{"formula": "amorphous InGaZnO4", "case": "In atom (bonded to 5 O; to 6 O without the defect; 2.37 Å from the defect) at an O vacancy (charge +2; the missing O was bonded to 3 In and 1 Ga; nearest metals In at 2.2 Å, Ga at 2.4 Å, In at 2.4 Å, In at 2.6 Å and Ga at 3.4 Å)", "xc": "r²SCAN", "remark": "such values missed their lab check, which had only other elements; a learned potential made the glass", "C_Q (e²qQ/h) of ¹¹⁵In [MHz]": 108, "EFG tensor asymmetry": 0.88}